Calculated properties

Within r²SCAN+D3, trippkeite copper(II) metaarsenite (remark: the highest polar mode's) is found to have a frequency of the q = 0 transverse optical mode of 753 cm-1.

sanmartinite (zinc tungstate) was studied in revPBE+D3 (remark: the highest polar mode's), where its frequency of the q = 0 transverse optical mode equals 835 cm-1.

Experiment gives LiF (Fm-3m) a zone-centre TO phonon of 306 cm⁻¹ (NaCl type, infrared absorption). Within r²SCAN+rVV10, lithium fluoride is found to have a frequency of the q = 0 transverse optical mode of 331 cm-1.

Measurements on TlCl (Pm-3m) find a zone-centre TO phonon of 63.71 cm⁻¹. TlCl [Pm-3m] was studied in r²SCAN0, where its frequency of the q = 0 transverse optical mode equals 43.2 cm-1.

Within r²SCANh, tetragonal erbium phosphate [No. 141] (remark: the highest polar mode's) is found to have a frequency of the q = 0 transverse optical mode of 1082 cm-1.

In the lab, NaF (Fm-3m) shows a zone-centre TO phonon of 244 cm⁻¹ (cubic). Within PBE0, rock-salt sodium fluoride [No. 225] is found to have a frequency of the q = 0 transverse optical mode of 239 cm-1.

Within LDA, α-potassium bifluoride (remark: the highest polar mode's) is found to have a frequency of the q = 0 transverse optical mode of 1699 cm-1.

orthorhombic cesium sulfate [No. 62] was studied in HSE06 (remark: the highest polar mode's), where its frequency of the q = 0 transverse optical mode equals 1156 cm-1.

In the lab, KBr (Fm-3m) shows a zone-centre TO phonon of 113 cm⁻¹ (rock-salt, single crystal, from assignment of second-order Raman spectra). Within revTPSS, rock-salt potassium bromide is found to have a frequency of the q = 0 transverse optical mode of 103 cm-1.

Experimentally, C (Fd-3m) has a zone-centre TO phonon of 1332 cm⁻¹ (diamond, 300 K, Raman) and a zone-centre LO phonon of 1331 cm⁻¹ (diamond, degenerate with TO, Raman). C [Fd-3m] was studied in PET-OMat, harmonic, on a structure that the potential relaxed and DFT didn't, where its frequency of the q = 0 transverse optical mode equals 1245 cm-1 and its Γ-point LO phonon wavenumber equals 1245 cm-1.

zircon-type neodymium vanadate was studied in LDA (remark: the highest polar mode's), where its frequency of the q = 0 transverse optical mode equals 829 cm-1.

Within HSE06+D3, rutile ruthenium dioxide (remark: the highest polar mode's) is found to have a frequency of the q = 0 transverse optical mode of 660 cm-1.

As measured, EuSe (Fm-3m) has a zone-centre TO phonon of 127 cm⁻¹ (face centered cubic). rock-salt europium selenide [No. 225] was studied in r²SCAN+rVV10, where its frequency of the q = 0 transverse optical mode equals 141 cm-1.

In the lab, CsI (Pm-3m) shows a zone-centre TO phonon of 63.7 cm⁻¹ (table mostly at 300 K). Within r²SCAN-L, CsCl-type cesium iodide [No. 221] is found to have a frequency of the q = 0 transverse optical mode of 58.0 cm-1.

Mg3Al2Si3O12 [Ia-3d] was studied in PBE0 (remark: the highest polar mode's), where its frequency of the q = 0 transverse optical mode equals 982 cm-1.

Within r2SCAN, Na2Ti3O7 [P21/m] (remark: the highest polar mode's) is found to have a frequency of the q = 0 transverse optical mode of 909 cm-1.